compound, symmetry, system, theory, result
Ca₄AsTe₂Cl, I4/mmm, -, HSE, calculated smallest direct gap 2.352 eV
Nb₅Ni, Cmmm, P = 5 GPa, r2SCAN+rVV10, calculated E_g 0.00 eV
CsSn₄Bi₃, P4/mmm, -, r²SCAN, ρ_calc 6.891 g/cm³; average distance from each atom to its closest neighbor 3.165 Å; lattice parameter a 5.951 Å; unit cell dimension c 8.402 Å; mean distance d_avg of the 9 nearest atoms from the Sn site 3.601 Å
LiCd₂InS₄, I-42m, -, SevenNet-0 (machine-learned potential), C44 22.96 GPa; Poisson's ratio (Voigt–Reuss–Hill average) 0.336; longitudinal acoustic velocity (polycrystalline average) 3.986 km s⁻¹; transverse wave speed c_T in a polycrystalline solid 1.979 km s⁻¹; Debye temperature from elastic wave velocities 226.8 K